{"formula": "Ag2C2O5", "sg": "P1, triclinic", "xc": "DFT-r2SCAN", "hole mass (at 6° from [1−10]) [m_e]": 1.7, "hole mass (at 28° from [110]) [m_e]": 3.1, "hole mass (at 12° from the normal to the ab plane) [m_e]": 18}